Formula; Case; Theory; Remark; Result
indium gallium oxide (amorphous, 1 In per 1 Ga); "Ga atom (bonded to 4 O; 2.55 Å from the defect) at interstitial H (charge -1; as a hydroxyl; nearest metals Ga at 2.3 Å, Ga at 2.6 Å, In at 2.6 Å, In at 2.9 Å and Ga at 3.1 Å)"; HSE06 on r²SCAN geometries; "such values missed their lab check; a learned potential made the glass; metals trap two of the electrons, and in HSE06 such forms are almost never as stable as charge +1; includes a lasting rearrangement of the glass"; C_Q(⁷¹Ga) 14.6 MHz
gallium zinc oxide (amorphous, 2 Ga per 1 Zn); "Ga atom (bonded to 4 O and 1 H; to 4 O without the defect; 1.82 Å from the defect) at an O vacancy with one H 2.3 Å away (charge -1; as H on metal; the missing O was bonded to 2 Ga and 1 Zn; the metals nearest to the vacant site are Zn at 1.2 Å, Ga at 1.7 Å, Ga at 2.5 Å, Ga at 3.0 Å and Ga at 3.1 Å)"; LAK on r²SCAN geometries; "such values missed their lab check; a learned potential made the glass; metals trap two of the electrons"; C_Q(⁷¹Ga) -5.3 MHz
amorphous mixed oxide of indium, gallium and zinc in the atomic proportions 3:2:1; "Ga atom (bonded to 5 O; 3.60 Å from the defect) at an O vacancy (charge 0; the missing O was bonded to 1 In, 1 Ga and 1 Zn; nearest metals Zn at 2.1 Å, In at 2.3 Å, Ga at 2.5 Å, Ga at 2.6 Å and Zn at 3.2 Å)"; HSE06 on r²SCAN geometries; "such values missed their lab check; a learned potential made the glass"; C_Q(⁷¹Ga) -4.8 MHz
amorphous mixed oxide of indium, gallium and zinc in the atomic proportions 1:1:4; "Ga atom (bonded to 4 O; 3.62 Å from the defect) at an O vacancy (charge 0; the missing O was bonded to 1 In and 3 Zn; nearest metals Zn at 1.5 Å, Zn at 1.6 Å, Zn at 1.6 Å, In at 2.4 Å and Zn at 3.6 Å)"; DFT-r2SCAN; "such values missed their lab check; a learned potential made the glass; the sign means little, as η is near 1"; "C_Q(⁷¹Ga) 10.3 MHz; asymmetry parameter of the nuclear quadrupole interaction 0.98"
amorphous In-Ga-Zn oxide (In:Ga:Zn = 5:1:3); Ga atom (bonded to 4 O at 1.81 to 1.89 Å) (the higher in coupling of 2 such), defect-free, quenched sample 5; r²SCAN with semicore states; "such values missed their lab check; a learned potential made the glass"; C_Q(⁷¹Ga) -11.3 MHz
amorphous mixed oxide of indium, gallium and zinc in the atomic proportions 2:3:1; "Ga atom (bonded to 4 O; 3.28 Å from the defect) at interstitial H (charge +1; as a hydroxyl; nearest metals In at 2.5 Å, In at 2.6 Å, In at 2.8 Å, In at 2.9 Å and Ga at 3.1 Å)"; HSE06 on r²SCAN geometries; "such values missed their lab check; a learned potential made the glass"; C_Q(⁷¹Ga) -31.3 MHz
amorphous form of Ga2O3; Ga atom (bonded to 4 O at 1.83 to 1.96 Å), non-defective cell, melt-quench realization 5; r²SCAN with semicore states; "such values missed their lab check; a learned potential made the glass"; C_Q(⁷¹Ga) 24.1 MHz
amorphous mixed oxide of indium, gallium and zinc in the atomic proportions 1:4:1; "Ga atom (bonded to 4 O; to 6 O without the defect; 3.99 Å from the defect) at interstitial H (charge -1; as a hydroxyl; nearest metals Ga at 2.5 Å, In at 2.7 Å, In at 2.8 Å, In at 3.2 Å and Ga at 3.2 Å)"; DFT-r2SCAN; "such values missed their lab check; a learned potential made the glass; metals trap two of the electrons, and in HSE06 such forms are almost never as stable as charge +1"; "C_Q(⁷¹Ga) 25.2 MHz; asymmetry parameter of the nuclear quadrupole interaction 0.85"
gallium zinc oxide (amorphous, 5 Ga per 1 Zn); "Ga atom (bonded to 5 O; 3.61 Å from the defect) at an O vacancy (charge +2; the missing O was bonded to 2 Ga and 2 Zn; nearest metals Ga at 2.2 Å, Ga at 2.4 Å, Zn at 2.5 Å, Zn at 2.8 Å and Ga at 3.4 Å)"; HSE06 on r²SCAN geometries; "such values missed their lab check; a learned potential made the glass"; C_Q(⁷¹Ga) 18.8 MHz
amorphous In-Ga oxide (In:Ga = 1:5); "Ga atom (bonded to 5 O; 3.59 Å from the defect) at an O vacancy holding one H (charge +1; as H on metal; the missing O was bonded to 3 Ga; nearest metals Ga at 1.8 Å, Ga at 2.0 Å, Ga at 2.1 Å, Ga at 3.1 Å and Ga at 3.6 Å)"; LAK on r²SCAN geometries; "such values missed their lab check; a learned potential made the glass"; C_Q(⁷¹Ga) 27.1 MHz
amorphous mixed oxide of indium, gallium and zinc in the atomic proportions 4:1:1; Ga atom (bonded to 4 O at 1.80 to 1.88 Å), non-defective cell, melt-quench realization 5; LAK on r²SCAN geometries; "such values missed their lab check; a learned potential made the glass"; C_Q(⁷¹Ga) -18.0 MHz
amorphous mixed oxide of indium, gallium and zinc in the atomic proportions 1:2:1; "Ga atom (bonded to 4 O; 3.74 Å from the defect) at an O vacancy holding two H (charge 0; as two H on metals; the missing O was bonded to 1 In, 1 Ga and 1 Zn; nearest metals Zn at 1.8 Å, Ga at 2.1 Å, In at 2.6 Å, Ga at 3.1 Å and Ga at 3.2 Å)"; DFT-r2SCAN; "such values missed their lab check; a learned potential made the glass"; "C_Q(⁷¹Ga) 17.6 MHz; asymmetry parameter of the nuclear quadrupole interaction 0.50"